Compound, Space group, Theory, Result, experiment
NaPt2Zn3, P6/mmm, PBE, calculated density 9.47 g/cc; decomposition energy (negative if stable) -4 meV atom⁻¹; E_coh 3.00 eV per atom; N(EF) 0.22 per eV per atom, -
LaIrSiN, P4/nmm, r²SCAN, calculated density 9.32 g/cc; N(EF) 0.26 per eV per atom, -
Ca2ThS3, P-3m1, PBEsol, calculated density 5.09 g/cc; N(EF) 0.35 per eV per atom, -
NaMg2AgP, P4/nmm, r²SCAN+rVV10, calculated density 3.49 g/cc; decomposition energy (negative if stable) 112 meV atom⁻¹; E_coh 2.72 eV per atom; N(EF) 0.30 per eV per atom, -
BaCuIrS3, Cmcm, r²SCAN, calculated density 6.89 g/cc; decomposition energy (negative if stable) 149 meV atom⁻¹; E_coh 4.60 eV per atom, -
GeSi, P63mc, r²SCAN+rVV10, calculated density 3.96 g/cc; decomposition energy (negative if stable) 19 meV atom⁻¹; E_coh 4.42 eV per atom, -
SrZnGe, P63/mmc, r²SCAN+rVV10, calculated density 5.19 g/cc; decomposition energy (negative if stable) -81 meV atom⁻¹; E_coh 3.20 eV per atom; N(EF) 0.14 per eV per atom, -
LiSnN, R-3m, r²SCAN+rVV10, calculated density 5.18 g/cc; decomposition energy (negative if stable) 114 meV atom⁻¹; E_coh 3.54 eV per atom, -
LaPtSn, P-62m, r²SCAN, calculated density 10.48 g/cc; decomposition energy (negative if stable) -69 meV atom⁻¹; E_coh 5.45 eV per atom; N(EF) 0.27 per eV per atom, -
Sr2ThS3, C2/m, r²SCAN, calculated density 5.44 g/cc; decomposition energy (negative if stable) 120 meV atom⁻¹; E_coh 5.27 eV per atom; N(EF) 0.50 per eV per atom, -
Sn3Sb2Te3, Amm2, r²SCAN, calculated density 6.35 g/cc; E_coh 2.87 eV per atom, -
Li5TiN3, I-4m2, r²SCAN, calculated density 2.33 g/cc; E_coh 3.81 eV per atom, "Li5TiN3 (cubic, Ia-3): density 2.42 g/cm³ (X-ray)"
Cu3Si5P8, Pmm2, r²SCAN, calculated density 3.38 g/cc; decomposition energy (negative if stable) 12 meV atom⁻¹; E_coh 4.14 eV per atom; N(EF) 0.14 per eV per atom, -
HoPd2Ge2, P4/nmm, PBEsol, calculated density 9.77 g/cc; N(EF) 0.53 per eV per atom, -
Ca2IrAl, R3m, r²SCAN, calculated density 4.31 g/cc; decomposition energy (negative if stable) 38 meV atom⁻¹; E_coh 4.25 eV per atom; N(EF) 0.61 per eV per atom, -
NaCuCdS2, P3m1, r²SCAN, calculated density 4.36 g/cc; decomposition energy (negative if stable) 12 meV atom⁻¹; E_coh 3.19 eV per atom, -
Ta8Ni8GeSi7, Pm, r²SCAN, calculated density 11.09 g/cc; decomposition energy (negative if stable) 218 meV atom⁻¹; E_coh 6.19 eV per atom; N(EF) 0.52 per eV per atom, -
KCd4V3O12, C2/c, r²SCAN+rVV10, calculated density 5.03 g/cc; decomposition energy (negative if stable) -7 meV atom⁻¹; E_coh 4.90 eV per atom, "KCd4V3O12 (distorted scheelite type, Cc): density 4.95 g/cm³ (single crystal)"
Cs3Cu4Se4, Pm, r²SCAN+rVV10, calculated density 5.13 g/cc; E_coh 3.39 eV per atom; N(EF) 0.221 per eV per atom, -
Sc5Sn3, P63/mcm, r²SCAN, calculated density 5.15 g/cc; decomposition energy (negative if stable) -82 meV atom⁻¹; E_coh 4.49 eV per atom; N(EF) 0.62 per eV per atom, -
K2AuSb, R3m, r²SCAN+rVV10, calculated density 5.56 g/cc; decomposition energy (negative if stable) 110 meV atom⁻¹; E_coh 2.59 eV per atom; N(EF) 0.03 per eV per atom, -
Cs2Ni3Se4, Fmmm, r²SCAN+rVV10, calculated density 5.37 g/cc; decomposition energy (negative if stable) -57 meV atom⁻¹; E_coh 3.79 eV per atom, -
TcAlSi, P4/nmm, r²SCAN+rVV10, calculated density 6.36 g/cc; decomposition energy (negative if stable) -136 meV atom⁻¹; E_coh 5.75 eV per atom, -
CaCuP, P63/mmc, r²SCAN, calculated density 4.07 g/cc; decomposition energy (negative if stable) -133 meV atom⁻¹; E_coh 4.13 eV per atom; N(EF) 0.03 per eV per atom, -